Simulation summary

Calculations on NbV4Rh (F-43m) with PBEsol (remark: without LO-TO splitting) yield a highest Γ-point phonon frequency of 405 1/cm.
With PET-OMat-S (machine-learned potential), we obtain for tetragonal Sr₃Hf₂S₇ (I4/mmm, No. 139) (remark: without LO-TO splitting) a highest Γ-point phonon frequency of 386 1/cm.
Calculations on trigonal LuGeTeO₆ (P312, No. 149) with MACE-MPA-0 (machine-learned potential) (remark: without LO-TO splitting) yield a highest Γ-point phonon frequency of 603 1/cm.
Calculations on tetragonal TaW₆Co (P4/mmm, No. 123) with HSE06 (remark: without LO-TO splitting) yield a highest Γ-point phonon frequency of 227 1/cm.
With MACE-MPA-0 (machine-learned potential), we obtain for monoclinic Cs₃GeSb₃ (Cm, No. 8) (remark: without LO-TO splitting) a highest Γ-point phonon frequency of 161 1/cm.
Calculations on Ca3Ag2Al (P4/mmm) with HSE06 (remark: without LO-TO splitting) yield a highest Γ-point phonon frequency of 212 1/cm.
Calculations on monoclinic In₂Ga₃P₅ (Cm, No. 8) with PET-OMat-S (machine-learned potential) (remark: without LO-TO splitting) yield a highest Γ-point phonon frequency of 356 1/cm.
With PBEsol, we obtain for triclinic KPH (P1, No. 1) (remark: without LO-TO splitting) a highest Γ-point phonon frequency of 2099 1/cm.
Calculations on triclinic PSiF₇ (P1̄, No. 2) with rVV10 (remark: without LO-TO splitting) yield a highest Γ-point phonon frequency of 899 1/cm.
Calculations on trigonal BaCaHg₂As₂ (P3̄m1, No. 164) with PET-OMAD-S (machine-learned potential) (remark: without LO-TO splitting) yield a highest Γ-point phonon frequency of 165 1/cm.
Calculations on tetragonal YCo₂Ga₂ (I4/mmm, No. 139) with PET-OMat-S (machine-learned potential) (remark: without LO-TO splitting) yield a highest Γ-point phonon frequency of 287 1/cm.
Calculations on rhombohedral AuCu₂Sn₄ (R3̄m, No. 166) with PET-OMat-S (machine-learned potential) (remark: without LO-TO splitting) yield a highest Γ-point phonon frequency of 169 1/cm.
Calculations on trigonal BaAl₂Mn₂O₈ (P3̄, No. 147) with SevenNet-l3i5 (machine-learned potential) (remark: without LO-TO splitting) yield a highest Γ-point phonon frequency of 802 1/cm.
With SevenNet-0 (machine-learned potential), we obtain for SrIr3In2 (P6/mmm) (remark: without LO-TO splitting) a highest Γ-point phonon frequency of 161 1/cm.
With PBEsol, we obtain for orthorhombic Mg₄SeSTe₂ (Aem2, No. 39) (remark: without LO-TO splitting) a highest Γ-point phonon frequency of 324 1/cm.
With PBEsol, we obtain for trigonal K₂AgCoCl₆ (P3̄m1, No. 164) (remark: without LO-TO splitting) a highest Γ-point phonon frequency of 340 1/cm.
With MACE-MPA-0 (machine-learned potential), we obtain for Cr4FeAl5 (P4/mmm) (remark: without LO-TO splitting) a highest Γ-point phonon frequency of 292 1/cm.
Calculations on cubic La₂AgPb (Fm3̄m, No. 225) with optB86b-vdW (remark: without LO-TO splitting) yield a highest Γ-point phonon frequency of 114 1/cm.
Calculations on tetragonal ScPt₂Hg (P4/mmm, No. 123) with PBEsol (remark: without LO-TO splitting) yield a highest Γ-point phonon frequency of 217 1/cm.
With PBEsol, we obtain for cubic ZrRuCoGa (F4̄3m, No. 216) (remark: without LO-TO splitting) a highest Γ-point phonon frequency of 227 1/cm.
Calculations on orthorhombic Y₃Co₃In (Cmcm, No. 63) with PBEsol (remark: without LO-TO splitting) yield a highest Γ-point phonon frequency of 274 1/cm.
With PBEsol, we obtain for monoclinic WP₄ (C2/c, No. 15) (remark: without LO-TO splitting) a highest Γ-point phonon frequency of 537 1/cm.
With SevenNet-l3i5 (machine-learned potential), we obtain for hexagonal ScPdGa (P6̄m2, No. 187) (remark: without LO-TO splitting) a highest Γ-point phonon frequency of 209 1/cm.
Calculations on triclinic CH₃N₃O₂S (P1̄, No. 2) with rVV10 (remark: without LO-TO splitting) yield a highest Γ-point phonon frequency of 3090 1/cm.